First-principles data

Calculations on the (001) surface of orthorhombic YFeO3 (Pnma) (7.7 Å film) with PET-OMat-S (machine-learned potential) yield a surface formation energy of 1.24 J m⁻².
With DFT-LDA, we obtain for a neutral N monovacancy (V_N) (site 3 of 4) in HfZr₂N₂O₃ (Cm, no. 8) (32-site supercell) (remark: doubtful) a calculated widest gap in the density of states around EF of 1.295 eV.
Calculations on ScAsTe (Pnma) with r2SCAN meta-GGA yield a mean atomic volume of 22.6 Å³ per atom.
With HSE06+D3, we obtain for a two-dimensional crystal of BiSbSe₂Te (P2₁/m, no. 11) (1L) a cleavage energy Ecl of 0.23 J m⁻².
With PBEsol+DMFT, we obtain for a neutral Nb monovacancy (V_Nb) in YNbAsO (P4/nmm, no. 129) (32-site supercell) a largest long-lived d-shell local moment in the paramagnetic state of 0.137 μ_B and a largest instantaneous d-shell moment m_inst of 1.718 μ_B.
With r2SCAN+SOC, we obtain for PbSn₄S₅ (I4, no. 79) (remark: doubtful: it includes the strain energy of another functional's geometry) a formation energy of -0.44 eV atom⁻¹.
Calculations on W substituting for Cr (W_Cr) in CrPO₅ (Cc, no. 9) (1 in every 4 substituted) with r2SCAN meta-GGA yield a total spin magnetic moment of the cell of 4 μ_B and a largest local magnetic moment (spin contribution) of 1.631 μ_B.
Calculations on the (010) ordered In₀.₂₅Ga₀.₇₅P₀.₂₅Sb₀.₇₅ surface (P1, no. 1) (4.3 Å slab) with DFT (PBEsol) yield an ionisation energy of 4.99 eV.
With HSE06@PBE, we obtain for the (010) LiC₂HO₂ surface (P-1, no. 2) (9.4 Å slab) a calculated minimum direct band gap of 4.497 eV.
With MACE-MPA-0 (machine-learned potential), we obtain for the (100) surface of LaCoGeN (P4/nmm) (9.6 Å film) a surface formation energy of 1.36 J m⁻².
Calculations on Ga substituting for Cd in CdHg3STe3 (R3m) (1 in 4) with DFT (PBEsol) yield a substitution energy E_sub of 0.47 eV.
With DFT (PBEsol), we obtain for the (001) surface of V3Ru (Cmcm) (10.4 Å film) a surface formation energy of 3.13 J m⁻².
Calculations on a neutral Ru antisite on the Ti site (Ru_Ti) (site 1 of 4) in Ti₄RuNi₃Si₄ (Pm, no. 6) (24-atom simulation cell, with respect to the elemental phases) with PET-OMAD-S (machine-learned potential) yield an energy of formation of 1.06 eV.
Calculations on a neutral Au antisite on the Ru site (Au_Ru) in La₅Ru₂Au (Fmmm, no. 69) (32-site supercell) with HSE03 yield a near-Fermi-level density of states (DOS, window half-width ≈ 0.4 eV) of 0.853 states/eV per atom.
With r2SCAN+SOC, we obtain for Zn substituting for Hg (Zn_Hg) in ordered Cd₀.₅Hg₀.₅S (Pna2₁, no. 33) (1 in every 8 substituted) a calculated widest gap in the density of states around EF of 0.837 eV and a calculated E_gap (HOMO-LUMO) of 0.837 eV.
Calculations on Re substituting for Ti (Re_Ti) in rutile titanium dioxide (P4₂/mnm, no. 136) (1 in every 16 substituted) with r2SCAN meta-GGA (remark: doubtful: two programs disagree under PBEsol) yield a largest local magnetic moment (spin contribution) of 1.502 μ_B.
With r2SCAN+D3(BJ), we obtain for TiMo₃Se₆Te₂ (Imm2, no. 44) a near-Fermi-level density of states (DOS, window half-width ≈ 0.4 eV) of 0.448 states/eV per atom.
With r2SCAN meta-GGA, we obtain for a neutral Ge-on-Mn antisite in Y3Mn2Ge7 (P2/m) (24-atom cell, from the pure elements) an energy of formation of 1.62 eV.
Calculations on the (010) In₃Al₂N₃P₂ surface (Cm, no. 8) (5.4 Å slab) with HSEsol yield an ionisation energy of 5.52 eV.
With r2SCAN meta-GGA, we obtain for Hg substituting for Al (Hg_Al) in Pt₂CuAl (P4/mmm, no. 123) (1 in every 8 substituted) a unit cell dimension a of 3.984 Å, a unit cell dimension c of 3.526 Å, a ⟨dNN⟩ (dopant site, 12-fold coordination) of 2.781 Å and a change in average atomic volume of 1.770 %.
Calculations on Cd substituting for vanadium (Cd_V) in V₂SiO₅ (I4₁/amd, no. 141) (1 in every 8 substituted) with r2SCAN+D3(BJ)-ATM yield a total spin magnetic moment of the cell of 13 μ_B and a largest local magnetic moment (spin contribution) of 1.754 μ_B.
Calculations on the (100) surface of Mg2Ir2Si (P4/mbm) (12.2 Å film) with DFT (PBEsol) yield a surface formation energy of 1.96 J m⁻².
Calculations on Ba3AlSb2SO8 (Cm) (middle pair) with r2SCAN+SOC (remark: doubtful: it includes the strain energy of another functional's geometry) yield a defect pairing energy (negative when pairing is favourable) of -1.526 eV.
Calculations on a two-dimensional crystal of NaTaOCl₄ with SCAN yield an ionisation energy of 8.28 eV.
With r2SCAN meta-GGA, we obtain for the (100) Fe₅Co₄Ge surface (C2/m, no. 12) (5.7 Å slab) a near-Fermi-level density of states (DOS, window half-width ≈ 0.2 eV) of 0.638 states/eV per atom, a degree of spin polarisation around EF of -57.03 % and a largest local magnetic moment (spin contribution) of 3.198 μ_B.
With r2SCAN+rVV10, we obtain for Ga substituting for In (Ga_In) (site 8 of 8) in ordered InAs₀.₆₂₅Sb₀.₃₇₅ (Pm, no. 6) (1 in every 16 substituted) (remark: doubtful: it includes the strain energy of another functional's geometry) a substitution energy E_sub of 0.07 eV.
Calculations on the (100) NdZnAsO surface (P4/nmm, no. 129) (4.0 Å slab) with r2SCAN meta-GGA yield a largest local magnetic moment (spin contribution) of 2.713 μ_B.
Calculations on C15 TiCo₂ with PBEsol+DMFT yield a largest long-lived d-shell local moment in the paramagnetic state of 0.226 μ_B and a largest instantaneous d-shell moment m_inst of 1.632 μ_B.
With HSE06 hybrid DFT, we obtain for Hf substituting for Ta (Hf_Ta) (14-fold site) in Ta₄Mo₃ (I4/mmm, no. 139) (1 in every 20 substituted) (remark: doubtful: it includes the strain energy of another functional's geometry) a substitution energy E_sub of 0.78 eV.
With HSE06 hybrid DFT, we obtain for a neutral Se monovacancy (V_Se) (site 2 of 3) in a sheet of ordered W₀.₅Mo₀.₅S₀.₅Se₁.₅ (36-site supercell) a vertical height h between the lowest and highest atoms of 3.506 Å, a mean radial displacement of the defect's first coordination shell (positive outward) of -0.045 Å and a largest atomic shift in the host crystal of 0.132 Å.
Calculations on Se substituting for Te (Se_Te) (next to 2 Hg and 2 Zn) in ordered Cd₀.₂₅Hg₀.₂₅Zn₀.₅Te (P-4m2, no. 115) (with 6.25% selenium) with optB88-vdW yield a calculated widest gap in the density of states around EF of 0.245 eV and a calculated E_gap (HOMO-LUMO) of 0.245 eV.
With r2SCAN meta-GGA, we obtain for LiMnSb (P4/nmm, no. 129) a unit cell dimension a of 4.522 Å and a unit cell dimension c of 6.612 Å.